1. [Fe(H2O)6]3+ in water, octahedral, sextet: B3LYP-D4/C-PCM with 12 explicit outer waters average Fe–OH₂ bond length 2.041 Å, avg. no. of H-bonds donated to outer H₂O 12, ⟨nHB⟩ accepted from outer-shell waters 1.3